monoclinic AgNb2Se2S4 (C2/m, monoclinic)
functional: r2SCAN+rVV10
partial DOS of Ag 4d states at EF per eV and Ag atom: 0.58
partial DOS of Nb 4d states at EF per eV and Nb atom: 0.57
partial DOS of Se 4p states at EF per eV and Se atom: 0.97
partial DOS of S 3p states at EF per eV and S atom: 0.36

cubic Nb6PtAu intermetallic (Pm-3, cubic)
functional: r2SCAN
Re εr at 633 nm wavelength: -6.1
imaginary relative permittivity (2nk) at 633 nm: 32

monoclinic Ca3Ag4Ga2 intermetallic (C2/m, monoclinic)
functional: r2SCAN
N(EF): 0.44 per eV per atom

tetragonal CaScTiIr2 intermetallic (I-4m2, tetragonal)
functional: r2SCAN
⟨ε2^inter⟩ (800–2500 nm): 23

Pd3Al (I4/mcm)
functional: r2SCAN
Drude plasma frequency: 4.75 eV
root mean square (RMS) electron velocity on the Fermi surface: 5.67 ×10⁵ m/s
λ × ρ0: 12.9 ×10⁻¹⁶ Ω m²
minimum unscreened plasma frequency: 4.57 eV
Drude plasma energy (maximum over directions): 4.84 eV
resistivity–mean free path product along the best axis: 12.0 ×10⁻¹⁶ Ω m²

C14H8Mn2MoN12 (P-1)
functional: r2SCAN+rVV10
maximum spin moment within an atomic sphere: 4.08 μB

rhombohedral Na4H3Cl (R-3m, rhombohedral)
functional: r2SCAN
conduction-band effective mass: 0.56 m_e

monoclinic LaEu2TaO6 (lanthanum europium tantalum oxide) (C2/m, monoclinic)
functional: r2SCAN
saturation magnetisation μ_0M_s: 1.09 T